First-principles data

With r²SCAN+rVV10, we obtain for an unsupported (11$\bar{2}$0) film of hexagonal (P-3m1) La$_2$O$_3$, 8 cation layers thick (orientation given for a 3.9 × 3.9 × 6.1 Å bulk cell, each surface carrying 4 adsorbed H$_2$O per 41 Å²) (remark: not checked against measurements; some molecules are loosely bound and turn easily; sensitive to the arrangement of H) a mean bond length of OH bound to 3 cations (at the face with the lower vacuum level) of 2.50 Å, a mean Bader charge of OH bound to 3 cations (at the face with the lower vacuum level) of -0.74 e, a mean bond length of OH bound to 4 cations (at the face with the lower vacuum level) of 2.63 Å, a mean Bader charge of OH bound to 4 cations (at the face with the lower vacuum level) of -0.78 e, a mean Bader charge of H2O bound to no cations (at the face with the lower vacuum level) of -0.02 e and a mean bond length of H2O bound to 1 cation (at the face with the lower vacuum level) of 2.54 Å.